Calculated properties

Compound  Case  Theory  Remark  Result
clean (100)-oriented TiN surface  reaction Ru(chd)(CO)3 → Ru(chd)(CO)2* + CO* (Ru(chd)(CO)3 = tricarbonyl(1,3-cyclohexadiene)ruthenium) at a full inhibitor layer of aniline (bound by aniline → C6H6N* + ½ H2; 4.5 per nm²), 1.78 nm² supercell, gas pressure 10 Pa  transition-state theory on rev-vdW-DF2//r2SCAN+rVV10  not checked against measurements; from a constrained structure, not a true saddle; the final products' energy is unknown; with estimated vibrations  log10 of the net rate per site in s⁻¹, ignoring competing reactions (150 °C) -55.3; log10 of the net rate per site in s⁻¹, ignoring competing reactions (250 °C) -45.3; log10 of the net rate per site in s⁻¹, ignoring competing reactions (350 °C) -38.4
non-crystalline HfO2 with 6.7 surface OH groups per square nanometer  reaction [C3H3N2]H* + Hf(NMe2)4 → [C3H3N2]Hf(NMe2)3* + HNMe2 (Hf(NMe2)4 = tetrakis(dimethylamido)hafnium) at a full inhibitor layer of imidazole (bound by imidazole + OH* → C3H3N2* + H2O; 3.3 per nm²), less one molecule per cell,, slab cell with a surface area of 1.19 nm²  r2SCAN+rVV10  an unconfirmed saddle; one patch of a glass that a learned potential made; other bonds change too  Bader charge of the reacting H atom at the transition state 0.52 e; Bader charge of the reacting Hf atom at the transition state 2.46 e
clean Cu(110) surface  reaction Ru(tmm)(CO)3 → Ru(CO)3* + tmm* (Ru(tmm)(CO)3 = tricarbonyl(trimethylenemethane)ruthenium) at a full inhibitor layer of aniline (bound by aniline → C6H6N* + ½ H2; 3.7 per nm²), 1.08 nm² supercell, gas pressure 10 Pa  transition-state theory on rev-vdW-DF2//r2SCAN+rVV10  not checked against measurements; a surface atom is drawn up, over an unknown barrier; from a constrained structure, not a true saddle; with estimated vibrations  log10 of the rate constant of the reaction from the adsorbed state in s⁻¹ (250 °C) -28.9
bare Mo(110)  reaction Ta(NtBu)(NMe2)3 → Ta(NtBu)(NMe2)2* + NMe2* (Ta(NtBu)(NMe2)3 = (tert-butylimido)tris(dimethylamido)tantalum) at a full inhibitor layer of butanethiol (bound by BuSH → C4H9S* + ½ H2; 5.9 per nm²), less one molecule per cell,, 1.54 nm² cell  r2SCAN+rVV10  not checked against measurements; from a constrained structure, not a true saddle; its electronic state is in doubt; the inhibitors move aside, over an unknown barrier  activation barrier (from the adsorbed state) 6.13 eV
amorphous MoO3 surface bearing 4.1 OH groups per square nanometer, a model of the native oxide on Mo metal  reaction O-H* + Ru(EtCp)(dmpd) → O-Ru(EtCp)* + Hdmpd (Ru(EtCp)(dmpd) = (2,4-dimethylpentadienyl)(ethylcyclopentadienyl)ruthenium), 1.46 nm² supercell, gas pressure 10 Pa  transition-state theory on r2SCAN+rVV10  this method missed its lab check on sticking probabilities; an upper limit; from a constrained structure, not a true saddle; one patch of a glass that a learned potential made; with estimated vibrations  log10 of the reaction probability per collision (250 °C) -1.4
wurtzite CoO(0001) with 5.7 bridging OH per nm² (a model of cobalt's native oxide)  reaction Ru(tmm)(CO)3 → C7H5O3Ru* + H* (by C-H scission; Ru(tmm)(CO)3 = tricarbonyl(trimethylenemethane)ruthenium) at a full inhibitor layer of butanethiol (bound by BuSH + OH* → C4H9S* + H2O; 5.7 per nm²), 1.40 nm² cell  HSE06-D3(BJ)//r2SCAN+rVV10  not checked against measurements; a structure isn't fully relaxed; from a constrained structure, not a true saddle  transition-state energy (relative to the separated reactants) 6.59 eV; activation barrier (from the adsorbed state) 6.93 eV; shift of the transition-state energy by the inhibitor (inhibited less uninhibited surface, each at its best site) 6.33 eV
bare Ru(0001)  (cyclopentadienyl)tris(dimethylamido)hafnium adsorbed on a full inhibitor layer of octylphosphonic acid (bound by OctPO3H2 → PC8H18O3* + ½ H2; 5.7 per nm²), 1.57 nm² cell, gas at 10 Pa  transition-state theory on optB88-vdW//r2SCAN+rVV10  not checked against measurements; with estimated vibrations  log10 of the equilibrium fractional coverage by the intact molecule, ignoring reactions (250 °C) -9.5
hydroxylated wurtzite ZnO(0001), with 5.6 bridging OH per nm²  reaction O-[C3H9Si]* + Hf(NMe2)4 → O-Hf(NMe2)3* + [C3H9Si]NMe2 (Hf(NMe2)4 = tetrakis(dimethylamido)hafnium) at a full inhibitor layer of (dimethylamino)trimethylsilane (bound by SiMe3(NMe2) + H* → SiC3H9* + C2H7N; 2.8 per nm²), less one molecule per cell,, 1.44 nm² cell, gas at 10 Pa  transition-state theory on HSE06-D3(BJ)//r2SCAN+rVV10  not checked against measurements; an unconfirmed saddle; the polar slab has an unscreened field; with estimated vibrations  log10 of the rate constant of the reaction from the adsorbed state in s⁻¹ (250 °C) -2.3
amorphous Ta2O5 with 4.7 OH per nm², carrying the product of O-H* + Mo(PhEt)2 → O-Mo(PhEt)(PhEt·H)*  reaction Mo(PhEt)(PhEt·H)* + H2 → MoH(PhEt)(PhEt·H)* + H* (with that H on an atom that held the fragment), 1.27 nm² cell  optB88-vdW//r2SCAN+rVV10  not checked against measurements; a higher saddle may lie on the way; a lower path may exist; one patch of a glass that a learned potential made; the precursor's own reaction is doubtful; the reference surface isn't in its lowest form; the slab has a lower form; the surface rearranged as it relaxed  transition-state energy (relative to the separated reactants) 1.24 eV
bare Co(0001)  reaction CoCp(CO)2 → C7H4CoO2* + H* (by C-H scission; CoCp(CO)2 = dicarbonyl(cyclopentadienyl)cobalt), 0.84 nm² cell, gas at 10 Pa  transition-state theory on optB88-vdW//r2SCAN+rVV10  r2SCAN+rVV10 missed its lab check on sticking probabilities; assumes that the H is carried off; other bonds change too; with estimated vibrations  log10 of the net rate per site in s⁻¹, ignoring competing reactions (150 °C) 3.2; log10 of the net rate per site in s⁻¹, ignoring competing reactions (250 °C) 4.2; log10 of the net rate per site in s⁻¹, ignoring competing reactions (350 °C) 4.2; log10 of the net rate per site in s⁻¹, ignoring competing reactions (450 °C) 4.2
W(110), with half a layer of O in threefold hollows (2×1)  tetrakis(dimethylamido)hafnium adsorbed on a full inhibitor layer of aniline (bound by aniline → C6H6N* + ½ H2; 3.5 per nm²), less one molecule per cell,, 1.70 nm² cell  transition-state theory on r2SCAN+rVV10  not checked against measurements; with estimated vibrations  Arrhenius activation energy of molecular desorption (250 °C) 1.02 eV; log10 of the prefactor of molecular desorption in s⁻¹ (250 °C) 19.1; log10 of the rate constant of molecular desorption in s⁻¹ (150 °C) 6.9; log10 of the rate constant of molecular desorption in s⁻¹ (250 °C) 9.3; log10 of the rate constant of molecular desorption in s⁻¹ (350 °C) 10.8
non-crystalline TiO2 with 4.1 surface OH groups per square nanometer  reaction Ru(acac)2(CO)2 → RuC12H14O6* (in which its C bonds to the surface's O; Ru(acac)2(CO)2 = bis(acetylacetonato)dicarbonylruthenium), slab cell with a surface area of 1.46 nm²  r2SCAN+rVV10  this method missed its lab check on barriers; a lower, reacted state exists; one patch of a glass that a learned potential made  activation barrier (from the adsorbed state) 1.13 eV
Ge(100)-(2×1), with one H on each dimer atom  reaction HfCl4 → HfCl3* + Cl*, 1.28 nm² cell, gas at 10 Pa  transition-state theory on r2SCAN+rVV10  this method missed its lab check on sticking probabilities; with estimated vibrations  log10 of the prefactor of the reaction from the adsorbed state in s⁻¹ (250 °C) 12.2; log10 of the rate constant of the reaction from the adsorbed state in s⁻¹ (250 °C) -4.5
amorphous Al2O3 with 7.2 F per nm²  HfCl4 adsorbed on a full inhibitor layer of aniline (bound by aniline → aniline*; 0.9 per nm²), 1.11 nm² cell, gas at 10 Pa  transition-state theory on r2SCAN+rVV10  not checked against measurements; one patch of a glass that a learned potential made; the slab has a lower form; with estimated vibrations  log10 of the equilibrium fractional coverage by the intact molecule, ignoring reactions (250 °C) -0.8
clean Pt(111) surface  MoO2Cl2 adsorbed on a full inhibitor layer of acetic acid (bound by AcOH → C2H3O2* + ½ H2; 7.2 per nm²), less one molecule per cell,, slab cell with a surface area of 1.67 nm²  r2SCAN+rVV10  -  shortest distance from the molecule's Mo to an inhibitor's H 3.14 Å; height of the precursor's Mo above the undisturbed layer's top heavy atom 1.8 Å; net Bader charge of the adsorbed molecule -0.27 e
hydroxylated m-ZrO2(-111) surface (4.5 bridging OH/nm²)  (2,4-dimethylpentadienyl)(ethylcyclopentadienyl)ruthenium adsorbed, 1.33 nm² supercell, gas pressure 10 Pa  transition-state theory on rev-vdW-DF2//r2SCAN+rVV10  not checked against measurements  log10 of the equilibrium fractional coverage by the intact molecule, ignoring reactions (250 °C) -6.9